Calculated properties

[r2SCAN+rVV10] KCuTiTeSe2 (Cmcm): NN Cu–Se separation = 2.36 angstrom, NN Cu–Te separation = 2.55 angstrom, NN Ti–Se separation = 2.60 angstrom, NN K–Se separation = 3.28 angstrom
[r2SCAN meta-GGA] Ag4ZnF6 (P4/mnc, tetragonal): NN Zn–F separation = 1.97 angstrom, NN Ag–F separation = 2.46 angstrom
[r2SCAN meta-GGA] tricopper phosphide (P-3m1, trigonal): NN Cu–P separation = 2.30 angstrom
[r2SCAN+U] TlPb2CeBr8 (P2/m, monoclinic): NN Ce–Br separation = 2.92 angstrom, NN Pb–Br separation = 2.96 angstrom, NN Tl–Br separation = 3.25 angstrom